| Compound | System | Functional | Remark | Electron barrier shift (positive for an increase in effective work function) [eV] |
|---|---|---|---|---|
| O in place of N in the a-Al2O3 stack between TiN(001) electrodes | interface 1, electrode-side interfacial plane, coordination 1 Al + 5 Ti, 8.6×10^13 cm^-2 | DFT (PBEsol) | one site in one model; includes a wider rearrangement of the stack; only its sign was checked against measurements | -0.05 |
| an O vacancy in a stack of monoclinic HfO2(010) between Pt(111) electrodes | 4.5 Å from the electrode's outer plane at interface 2, in the monoclinic HfO2, at a site bonded to 3 Hf, 9.4×10¹³ per cm² | HSE06 hybrid DFT | one site in one model; includes a wider rearrangement of the stack; run without spin; only its sign was checked against measurements | -0.41 |
| O_i in W(001)/o-Hf0.5Zr0.5O2/W(001) | interface 1, 1.9 Å from the electrode's surface plane, 7.5×10¹³ /cm² | DFT (PBEsol) | one site in one model; the oxide holds a little charge at the Fermi level; only its sign was checked against measurements | -0.03 |
| V_N in a TaN(001)/a-HfO2/TaN(001) stack | interface 1, electrode-side interfacial plane, coordination 1 Hf + 5 Ta, 8.0×10^13 cm^-2 | HSE06 hybrid DFT | one site in one model; only its sign was checked against measurements | -0.19 |